DFT results

Compound  Case  Functional  Remark  Result
isolated slab with 6 metal-atom layers built from bulk P42/nmc HfO2 in the (001) orientation  Miller indices referred to a 3.6 × 3.6 × 5.2 Å cell, 1 HCl adsorbed per 25 Å² surface cell on each side  one-shot HSE06 on r2SCAN+rVV10 orbitals and geometries  not checked against measurements; the film left that phase as it relaxed, and what it became depends on the search  surface excess energy per unit area relative to the parent crystal and gaseous HCl at 0 K, averaged over both sides 0.098 J m-2; ΔE vs. bulk m-phase (P21/c) and free HCl at 0 K 181.5 meV per cation; total-energy change on adsorption per HCl added to the pristine slab (negative if stabilizing) -1.959 eV
gaseous AlF2(OCH3)  -  rev-vdW-DF2//r2SCAN+rVV10  only r2SCAN+rVV10 has a lab check's verdict  dimerization energy per dimer, negative if bound -2.92 eV
gaseous C14H36N8Si (SMILES CN(C)C(=N[Si](N=C(N(C)C)N(C)C)(N(C)C)N(C)C)N(C)C)  from the crystal with space group P21/c, 4 formula units per primitive cell, hypothetical packing copied from the Ge analogue  rev-vdW-DF2  -  permanent electric dipole moment (μ) 4.61 D; mean Si-N bond length 1.728 Å
2×1-reconstructed Si(001) with unrebonded SB steps, otherwise H-terminated  reaction Si2H5* + H* → SiH2* + SiH4(g) (elimination from an adsorbed fragment; the group's SiH3 leaves with the other site's H) at two neighbouring atoms of a step's edge (Si-Si2H5 and Si-H), periodic surface cell, 4.73 nm²  HSE06-D3(BJ)//r2SCAN+rVV10 with a ωB97M-V cluster correction  not checked against measurements  net reaction energy to the desorbed, separated products 1.23 eV; surface reaction energy excluding product desorption 2.43 eV